Computed values

When a surface Co atom (bonded to 9 Co, and to C of the adsorbate; 0.1 Å above the adsorbate-free surface's top heavy atom; one of 5 alike) beside the adsorbed product of the step ZnEt* → Zn* + Et* (earlier: ZnEt2 dissociates at its bond to Et) on bare (0001)-oriented cobalt surface (θ = 1.19 nm⁻²) is calculated with r2SCAN ΔSCF on r2SCAN+rVV10 geometries (remark: its lab check passed, but had no case like this; its calibration, in a metal, may not carry over; the product may have lower forms; about the mean of a spin-split line), the binding energy of the Co 2p3/2 photoemission line (zero at the Fermi level, calibrated using one measured line) is 778.35 eV.